| Crystal | Symmetry | Method | Cell volume per atom [Å^3/atom] |
|---|---|---|---|
| tetragonal Ag1 Au5 Si1 | P4/mmm, tetragonal | r²SCAN+D4 | 17.4 |
| triclinic Ag4 Mo5 O17 | P1̄, triclinic | HSE | 14.4 |